SrSc4Si5O17 [P21/m, No. 11] by DFT (r2SCAN) => bulk modulus K 136 GPa
Na2SbBr5 [C2, No. 5] by r2SCAN+rVV10 => formation energy from the elements -1.19 eV atom⁻¹